DFT results

α-Al2O3 in R-3c, Ga_Al–O_i pair, charge -1, spin 1/2, about C1 symmetry, nucleus: O with 3 Al at 1.85 to 2.05 Å and 1 O at 1.86 Å, part of the defect, 1.86 Å from the atom with the most spin / r2SCAN on HSE06 geometries (remark: this charge is never the stable one) / ¹⁷O CQ: -6.07 MHz / integrated spin magnetization in the atom's Voronoi volume: 0.436 electrons